Computed values

crystal; symmetry; functional; result
Pd2Zn6Al; C2/m; DFT (r2SCAN); "states at the Fermi level per eV per atom of its element (Pd 4d) 0.22; states at the Fermi level per eV per atom of its element (Zn 3d) 0.007; states at the Fermi level per eV per atom of its element (Al 3p) 0.56"
Na2CaOsCl8; P2/m; r²SCAN+rVV10; electron mass (at 5° from [101]) 20 m_e
Sc2CoGa; Fm-3m; DFT (r2SCAN); bulk modulus 93 GPa
Ba5Bi2P; C2/c; r²SCAN+rVV10; "electrons per atom (filled shells, Ba 5p) 6.0; band centre from the Fermi level (filled shells, Ba 5p) -14.28 eV; electrons per atom (filled shells, Bi 6s) 1.8; band centre from the Fermi level (filled shells, Bi 6s) -10.28 eV; electrons per atom (filled shells, Bi 6p) 4.9; band centre from the Fermi level (filled shells, Bi 6p) -1.81 eV"
C11H13N5; C2/c; hybrid DFT (HSE06); calculated band gap 3.42 eV
CsGaSb2; C2/c; r²SCAN+rVV10 shifted to the HSE06 gap; "calculated onset above band gap 0.27 eV; onset of direct absorption at 10 per μm 1.80 eV; direct absorption at 589 nm 8.3 per μm; efficiency of an ideal solar cell 0.5 μm thick by direct absorption 19.2 %"
C10H22N4S2; P2_1/c; r²SCAN+rVV10; volume 9.3 Å³ per atom
Dy3Al2; P4_2/mnm; DFT (r2SCAN); resistivity times mean free path along worst axis 59.9 ×10⁻¹⁶ Ω m²
Ce5Ir4; Pnma; DFT (r2SCAN); states at Fermi level with spin-orbit coupling 1.63 per eV per atom
Nb6SnSb; Amm2; DFT (r2SCAN); bulk modulus 163 GPa
TaFeIrZn; F-43m; DFT (r2SCAN); "states at the Fermi level per eV per atom of its element (Ta 5d) 0.28; states at the Fermi level per eV per atom of its element (Fe 3d) 1.78; states at the Fermi level per eV per atom of its element (Ir 5d) 0.42; states at the Fermi level per eV per atom of its element (Zn 3d) 0.021"
Ti2PdC; R3m; DFT (r2SCAN); volume 13.1 Å³ per atom
CoInTaS3; P2_1/m; DFT (r2SCAN); "electrons per atom (filled shells, Co 3d) 7.8; band centre from the Fermi level (filled shells, Co 3d) -2.52 eV; electrons per atom (filled shells, In 5s) 1.7; band centre from the Fermi level (filled shells, In 5s) -4.11 eV; electrons per atom (filled shells, In 5p) 1.0; electrons per atom (filled shells, Ta 5d) 3.8"
C18H16Cl2N4O2S2; P-1; r²SCAN+rVV10; "elastic constant (C45) -1.0 GPa; elastic constant (C46) -1.5 GPa; elastic constant (C56) 2.7 GPa"
Rh3Ga; Pmmn; DFT (r2SCAN); volume 13.8 Å³ per atom
Pt2RhIn; I-4m2; DFT (r2SCAN); "unscreened plasma energy of free electrons 4.78 eV; least unscreened plasma energy over polarisations 4.44 eV; lowest plasmon 20.72 eV; plasmonic quality −ε1/ε2 at 633 nm 0.04; sunlight absorbed by an opaque piece 37 %; daylight through a 10 nm film 16 %"